DFT results

r2SCAN run on FeCo8 (space group No. 139) finished: total magnetic moment per atom = 1.94 Bohr magnetons per atom
r²SCAN+rVV10 run on lithium pertechnetate (space group No. 14) finished: calculated energy gap = 3.60 eV